First-principles data

DFT-PBEsol predicts that Ir1 Re3 (Pm$\bar{3}$m) has a polycrystalline longitudinal elastic wave velocity v$_l$ of 5.680 km s⁻¹, an aggregate shear-wave velocity V$_S$ of 3.230 km s⁻¹ and a θ$_D$^el of 439.7 K.
MACE-MPA-0 (machine-learned potential) predicts that Ag1 Au2 Ca3 Tl3 (P$\bar{6}$2m) (+1.5% biaxial strain in the (0001) plane) has a strain energy E$_s$ of 1.716 meV per atom and a direction-averaged in-plane stress σ$_{ip}$ (positive for tension) of 0.734 GPa.